Simulation summary

Compound  Space group  Functional  Formation enthalpy [eV per atom]
Ag1 O6 Se2 Sr1  C2/c  r²SCAN  -1.3
C18H42N4O4  P-1  r2SCAN+rVV10  -0.3
Cu1 Ru1 Y3  Pmmn  r²SCAN  -0.2
Cu3 Ni4 O12 Y1  Im-3  r2SCAN+U  -1.2
Br4 K1 Li1 Sr1  P21/m  r2SCAN+rVV10  -2.1
O6 Sr1 Tc1 Te1  P312  r²SCAN  -1.9
In1 Pd2 Pr2  P4/mbm  r²SCAN  -0.9
Co1 Cs1 Lu1 Se3  Cmcm  r2SCAN+rVV10  -1.4